DFT results

- K2AcNpS4 in P2/m: r²SCAN+rVV10 net magnetic moment 0.00 μB per atom
- Sr15Ca4Mg in P4/mmm: r2SCAN mean Bader basin volume (Sr) 42.7 Å³, mean Bader basin volume (Ca) 79.6 Å³, mean Bader basin volume (Mg) 75.3 Å³
- PaS2I in Pmmn: r²SCAN+rVV10 shifted to the HSE06 gap refractive index at 589 nm (along a) 3.28, refractive index at 589 nm (along b) 3.27, refractive index at 589 nm (along c) 3.85
- Sc3Cu2Ga3 in Cmcm: r2SCAN electrons per atom (filled shells, Ga 4p) 2.8, band centre from the Fermi level (filled shells, Ga 4p) -2.37 eV
- Mg8Pt in I4/mmm: r2SCAN states at the Fermi level per eV per atom of its element (Pt 5d) 0.14
- Ca4NF5 in Immm: r2SCAN electron mass (along a) 0.51 m_e, electron mass (along b) 0.60 m_e, electron mass (along c) 0.61 m_e
- YGeSb in Cmcm: r2SCAN field gradient Vzz (Y) -2.22 ×10²¹ V/m², field gradient's asymmetry (Y) 0.27, field gradient Vzz (Ge) -9.44 ×10²¹ V/m², field gradient's asymmetry (Ge) 0.22, quadrupole coupling size (Ge) 44.7 MHz, highest NQR line (Ge) 7.42 MHz
- Ga2AgY5 in I4/mcm: r2SCAN permittivity at 633 nm (ε1) -8.3, permittivity at 633 nm (ε2) 11